Calculated properties

compound & space group & theory & result \\
\hline
Zr₁₂Hf₉N₂₂ & No. 156 & r2SCAN & E_form -1.90 eV/atom \\
SnAl₇Cu₂₄ & No. 221 & r2SCAN & shear modulus μ 49 GPa; Young's modulus (Y) 133 GPa \\